Computed values

Within vdW-DF-cx, SnVS3Se (space group P3m1) (at 6 gigapascals) is found to have a density of states within about 0.2 eV of the Fermi energy of 0.479 states/eV per atom, a spin polarization near the Fermi level of -38.02 % and a largest single-site spin moment (m_max) of 0.389 μ_B. In3Sn (space group Cmmm) was studied in revPBE, where its density of states within about 0.2 eV of the Fermi energy equals 0.463 states/eV per atom and its mean Fermi speed equals 9.716 10⁵ m/s.